Computed values

## Sr3SSe2 in P-3m1, No. 164, uniaxial [1-100] strain of +1%, laterally clamped
HSE06 results
calculated band gap: 3.15 eV